Calculated properties

When zirconium interstitial in amorphous Ta4N5 (relaxed from the largest voids, mean over sites) is calculated with RPBE on r²SCAN geometries (remark: not checked against measurements; a learned potential made the glass; the glass settled further at some sites), the heat of solution relative to bulk Zr is -0.98 eV. When the gas-phase reaction MoFCl4 → MoFCl3 + Cl is calculated with ωB97M-V//PBE0-D3(BJ), the bond dissociation enthalpy (BDE) at 298 K is 190.1 kJ/mol, the free energy change ΔG for the reaction at 298 K, 1 bar is 148 kJ/mol, the free energy change ΔG for the reaction at 500 K, 1 bar is 119 kJ/mol and the free energy change ΔG for the reaction at 700 K, 1 bar is 91 kJ/mol. We ran r²SCAN+rVV10//rev-vdW-DF2 on SiCl2 adsorbed on the Ir(111) surface (remark: the same calculation in rev-vdW-DF2 missed its lab check on binding energies) and found that its ΔG of adsorption at 200 °C and a pressure of 10 Pa, harmonic adsorbate model is -2.84 eV, its ΔG of adsorption at 300 °C and a pressure of 10 Pa, harmonic adsorbate model is -2.58 eV and its ΔG of adsorption at 400 °C and a pressure of 10 Pa, harmonic adsorbate model is -2.32 eV. When HfO2:(La,Nb) in the polar Pca2₁ phase, on 6.25% and 6.25% of cation sites respectively ((001) film at 0% biaxial strain, one quasi-random Hf28La2Nb2O64 cell, single domain, axis 1 the long one and 3 along the polarization as counted from fluorite) is calculated with r2SCAN meta-GGA (remark: not checked against measurements), the piezoelectric charge constant d33,f of a clamped film, perpendicular to the film plane is -4.00 pm/V. When the aqueous half-reaction [Mn(OH)3(H2O)3] + H⁺ + e⁻ ⇌ [Mn(OH)2(H2O)4] is calculated with PBE0-D3(BJ)/SMD//B3LYP-D4 with 12 explicit outer waters (remark: the method's mean absolute error on like measurements is 0.19 V), the standard reduction potential vs. SHE is 0.82 V. When wurtzite AlN with Ca on 8.33% of the cation sites and Si on 8.33% of the cation sites ((0001) film at +3% biaxial strain, one quasi-random Al40Ca4Si4N48 cell, uniform polarization reversal through the layered hexagonal structure) is calculated with r²SCAN+rVV10 (remark: this method missed its lab check; real films switch at far lower fields), the theoretical intrinsic coercivity from the steepest slope of the polarization-reversal path, forward is 27.5 MV/cm and the backward intrinsic coercive field (maximum-slope estimate from the switching path) is 27.8 MV/cm. We ran PBE0-D3(BJ)//ωB97X-D3(BJ) on the gas-phase dissociation AuMe3 → AuMe2 + CH3 (remark: not checked against measurements) and found that its BDE(0 K) is 1.69 eV. We ran PBEsol ΔSCF on r²SCAN+rVV10 geometries on a Cl atom (in Cl2Ga; bonded to Ga; one of 2 alike) of reacted GaCl3 (split into Cl2Ga (on O) and Cl (on Zn)) on am-InGaZnO4 with a surface OH concentration of 6.9 per nm² (coverage 0.86 per nm²) (remark: its lab check passed, but had no case like this; one small patch, and a learned potential made the glass; the surface is metastable, as it has a lower form; other products may be lower) and found that its Cl 2p3/2 core-level binding energy (CLBE, from the surface's pre-adsorption vacuum level, aligned to one measured peak) is 204.04 eV. When an O atom (bonded to 3 In; 3.21 Å from the defect) at an O vacancy (charge +2; the missing O was bonded to 4 In; nearest metals In at 2.3 Å, In at 2.5 Å, In at 2.5 Å, In at 2.6 Å and In at 3.1 Å) in amorphous In2O3 is calculated with HSE06 on r²SCAN geometries (remark: such values missed their lab check; a learned potential made the glass), the ¹⁷O quadrupolar coupling constant C_Q is 4.72 MHz. We ran RPBE//r²SCAN+rVV10 on the removal of one surface atom as H2O(g) on originally bare (10-10) face of wurtzite-type ZnO after uptake of 6.0 HCl molecules per square nanometer (1.34 nm² cell) (remark: not checked against measurements; an upper bound) and found that its lowest-energy removal cost among the sites examined, any ligands taken off the surface is 0.66 eV. When an O atom (bonded to C) of intact adsorbed COS on bare Si(100), with buckled dimers (p(2×2)) (coverage 0.85 per nm²) is calculated with r²SCAN+rVV10 (remark: partly dissociated, with a bond stretched by over 18%), the O–C bond length is 1.19 Å and the Δz above the uppermost heavy atom of the adsorbate-free surface is 2.5 Å. We ran r²SCAN+rVV10 on a free-standing (10-10) film of 5 cation layers cut from wurtzite (P63mc) AlN (bare) (remark: not checked against measurements) and found that its avg. bond length of surface N (CN = 3) is 1.79 Å, its mean Bader charge qB of μ_3-N at the surface is -2.34 e, its avg. bond length of surface N (CN = 4) is 1.86 Å and its mean Bader charge qB of μ_4-N at the surface is -2.43 e. We ran r²SCAN+rVV10 on the band of the antisymmetric C-H stretch of CH3 bonded to Si (6 modes per cell) at the reacting site after the step Ge-H* + SiMe3(NMe2) → Ge-SiMe3* + HNMe2 on Ge(100)-(2×1):H with one H bonded to each Ge of every dimer (1.3 nm² cell) (remark: the product may have lower forms) and found that its harmonic vibrational frequency of the band's lowest mode is 3084 cm^-1, its ω_harm (highest mode of the band) is 3107 cm^-1, its harmonic IR band position for out-of-plane polarization is 3087 cm^-1 and its harmonic vibrational wavenumber for polarisation in the surface plane is 3099 cm^-1. When the reaction O-H* + Mo(PhEt)2 → O-Mo(PhEt)(PhEt·H)* (Mo(PhEt)2 = bis(ethylbenzene)molybdenum) at a full inhibitor layer of acetic acid (bound by AcOH + OH* → C2H3O2* + H2O; 3.4 per nm²), less one molecule per cell, on amorphous SiO2 with 4.1 OH per nm² (1.45 nm² cell) is calculated with optB88-vdW//r²SCAN+rVV10 (remark: not checked against measurements; an unconfirmed saddle; one patch of a glass that a learned potential made; the slab has a lower form), the TS energy relative to separated reactants is 0.90 eV and the transition-state destabilization by the inhibitor (positive if raised), inhibited minus uninhibited surface at their respective best sites is 1.40 eV. When the aqueous-phase ligand exchange [Pt(H2O)4]²⁺ + C3H3N2⁻ → [Pt(C3H4N2)(OH)(H2O)2]⁺ + H2O (ligand, in any protonation state: imidazole) is calculated with r²SCAN-D4/SMD//B3LYP-D4 with 12 explicit outer waters (remark: the same calculation in ωB97M-V/SMD missed its lab check; the method's mean absolute error on like measurements is 1.9 log units), the lg K for complex formation at 25 °C is 26.6. We ran rev-vdW-DF2 on substitutional Zn at a top-layer Si site of the Si-terminated NbSi2(10-12) surface (remark: this method missed its lab check on pure metals) and found that its substitution energy of Zn for Si relative to bulk Zn and bulk Si is 1.04 eV and its impurity segregation energy, E(this site) − E(same site type 4.1 Å deep) is -0.09 eV. When Cl-for-Al substitution at the Σ5 (310)[001] symmetric tilt grain boundary in RuAl of CsCl type (most stable site, one solute atom per 0.84 nm²) is calculated with r2SCAN meta-GGA, the shortest Cl-Ru distance from the solute is 2.31 Å, the shortest Cl-Al distance from the solute is 2.63 Å, the Bader charge on the Cl solute atom is -0.69 e and the site volume of the Cl solute from Voronoi tessellation is 14.6 Å3. When the Mo(NH3)F6(ad) → Mo(NH2)(HF)F5(ad) step on the Mo/N termination of β-Mo2N(001) is calculated with harmonic transition-state theory on RPBE//rev-vdW-DF2 (remark: the program warned about an electronic state; only an estimate, as no saddle converged), the log₁₀ of the forward rate constant kf (s⁻¹) at 200 °C is -3.3, the log₁₀ of the forward rate constant kf (s⁻¹) at 300 °C is -0.3, the log₁₀ of the forward rate constant kf (s⁻¹) at 400 °C is 1.8 and the decadic logarithm of the backward rate coefficient in s⁻¹ at 300 °C is 7.0. We ran harmonic transition-state theory on r²SCAN+rVV10//rev-vdW-DF2 on the Al(C2H5)3F + RhF5 → Al(C2H5)2F + Rh(C2H5)F5 reaction with all species adsorbed on Al/Rh-terminated RhAl(110) (remark: the same calculation in rev-vdW-DF2 missed its lab check on barriers; a bond is so stretched that an adsorbate may be little more than its pieces; the barrier may be far too high, as the path may not begin at the reactant's lowest pose; the path may not begin at the reactant's pose; only an estimate, as no saddle converged; a reactant or product has no intact minimum) and found that its log10 of the forward reaction rate per site in s⁻¹ at unit coverages and 200 °C is -10.5, its log10 of the forward reaction rate per site in s⁻¹ at unit coverages and 300 °C is -6.4 and its log10 of the forward reaction rate per site in s⁻¹ at unit coverages and 400 °C is -3.5. We ran transition-state theory on optB88-vdW//r²SCAN+rVV10 on the reaction O-[C3H9Si]* + MoO2Cl2 → O-MoOCl2(O[C3H9Si])* at a full inhibitor layer of (dimethylamino)trimethylsilane (bound by SiMe3(NMe2) + H* → SiC3H9* + C2H7N; 2.7 per nm²) on amorphous Al2O3 with 7.2 OH per nm² (1.11 nm² cell, gas at 10 Pa) (remark: not checked against measurements; one patch of a glass that a learned potential made; the product can fall back, so it assumes a further step that takes 1 s; the slab has a lower form; with estimated vibrations) and found that its log10(net TOF / s⁻¹) at 250 °C, without competing reactions is -6.3, its log10(net TOF / s⁻¹) at 400 °C, without competing reactions is -5.4 and its log10(net TOF / s⁻¹) at 550 °C, without competing reactions is -6.7. When a random zinc-blende In0.5Al0.5P alloy is calculated with r2SCAN meta-GGA, the average net Bader charge of Al is 2.20 e, the average net Bader charge of In is 0.97 e and the average net Bader charge of P is -1.59 e. When the reaction SiI* → I* + Si* on Ni/Si-terminated NiSi(010) (axes b < a < c) is calculated with RPBE//rev-vdW-DF2 (remark: not checked against measurements), the reaction energy E_rxn, non-interacting separate adsorbates is 0.11 eV. When the reaction Mo(NtBu)2(NMe2)2 → Mo(NtBu)(NMe2)2* + NtBu* (Mo(NtBu)2(NMe2)2 = bis(tert-butylimido)bis(dimethylamido)molybdenum) at a full inhibitor layer of trimethoxy(propyl)silane (bound by Si(nPr)(OMe)3 → SiC5H13O2* + CH2O* + ½ H2; 2.0 per nm²) on bare W(110) (1.48 nm² cell, gas at 10 Pa) is calculated with transition-state theory on optB88-vdW//r²SCAN+rVV10 (remark: not checked against measurements; from a constrained structure, not a true saddle; its electronic state is in doubt; the final products' energy is unknown; with estimated vibrations), the log10(net TOF / s⁻¹) at 150 °C, without competing reactions is -92.4, the log10(net TOF / s⁻¹) at 250 °C, without competing reactions is -76.0 and the log10(net TOF / s⁻¹) at 350 °C, without competing reactions is -64.9. When gaseous Hf(cyclo[NSiH2NHSiH2])(CH3O)(MeCp)2 is calculated with ωB97X-D3(BJ), the molecular dipole moment is 1.55 D. When the P–Ga pair (neutral atoms, isolated) (lowest electronic state found, positive if the Ga end is positive) is calculated with scalar-relativistic r²SCAN, the dipole moment at a separation of 0.5 Å is 0.74 D, the dipole moment at a separation of 0.6 Å is 0.09 D, the dipole moment at a separation of 0.7 Å is 0.03 D, the dipole moment at a separation of 0.8 Å is 0.19 D, the dipole moment at a separation of 0.9 Å is 0.35 D and the dipole moment at a separation of 1 Å is 0.55 D. We ran rev-vdW-DF2 with spin-orbit coupling on a two-layer ZrSe2 slab with parallel orientation and AbC-AbC stacking order (sites lettered from the bottom, anions in capitals) (remark: not checked against measurements) and found that its calculated band gap Eg is 0.17 eV. When the dissociative attachment of a free electron to GaOI (gas phase, products GaI⁻ and O) is calculated with PBE0-D3(BJ)//ωB97X-D3(BJ) (remark: not checked against measurements), the thermochemical reaction threshold ΔE(0 K) is 2.52 eV. We ran HSE06 hybrid DFT on a C interstitial defect in β-Ga2O3 (net spin 0 μB at charge +4 and 1 μB at charge +3) (remark: one charge is never the lowest (negative U); the host also self-traps holes; from an extrapolated curve; such barriers missed their lab check, and real ones can be far lower) and found that its Marcus barrier height for hole trapping at the defect with charge +3 is 0.03 eV. We ran HSE06-D3(BJ)//r²SCAN+rVV10 on the reaction Al(CH3)3(g) → Al(CH3)2* + CH3* (dissociative adsorption; Al(CH3)2 goes to the N rest atom and CH3 to the Ga adatom) at an adatom and the nearest rest atom (bare Ga and bare N) on clean GaN(000-1)-2×2 with Ga adatoms (1.05 nm² cell) (remark: not checked against measurements) and found that its adsorption energy before reaction, E(adsorbed) − E(separated) is -3.17 eV and its ΔE_rxn from the separated reactants to the product is -4.20 eV. We ran RPBE+D4 on the coincidence interface of Cu(111) with two sheets of 2H-MoS2 (matched at 19:12 surface cells, rotated by 6.6°, MoS2 strained by -0.2% and -0.2%) (remark: the same calculation in r2SCAN missed its lab check; an idealized interface) and found that its work of adhesion per unit area is 1.74 J m⁻². We ran rev-vdW-DF2 with HSE06 band edges on Cd replacing Cu in cuprite (Cu2O) (with the pure elements as reservoirs) (remark: not converged with the cell's size; not checked against measurements) and found that its defect formation energy E^f for a mid-gap Fermi level is 0.58 eV and its favoured charge state with the Fermi energy at the middle of the band gap is 1 e. When the gas-phase dissociative electron attachment e⁻ + AlF3(SMe2) → AlF3⁻ + Me2S is calculated with r²SCAN-D4//ωB97X-D3(BJ) (remark: not checked against measurements), the thermochemical reaction threshold ΔE(0 K) is 0.29 eV.